Computed values

LDA predicts that Sr6Te3S2Se (C2) (remark: doubtful: it includes the strain energy of another functional's geometry) has a ΔH_mix relative to Sr6S5Se (C2/m) and Sr6Te5Se (C2/m) of 36.30 meV per atom.